Within r²SCAN, V$_{4}$C$_{2}$SbS (P$\bar{6}$m2) is found to have a maximum spin moment within an atomic sphere of 0.69 Bohr magnetons. Zr$_{2}$Mn$_{3}$Fe (Ama2) was studied in r²SCAN, where its maximum spin moment within an atomic sphere equals 3.16 Bohr magnetons and its relative energy of the lowest-lying non-altermagnetic spin structure (lowest altermagnet taken as zero) equals -32 meV per magnetic atom. Within r²SCAN, ordered MnAs$_{0.5}$P$_{0.5}$ (Pmmn) is found to have a maximum spin moment within an atomic sphere of 3.42 Bohr magnetons and a relative energy of the lowest-lying non-altermagnetic spin structure (lowest altermagnet taken as zero) of -98 meV per magnetic atom. Within r²SCAN, MnRh2Se4 (Fd-3m) is found to have a maximum spin moment within an atomic sphere of 4.13 Bohr magnetons.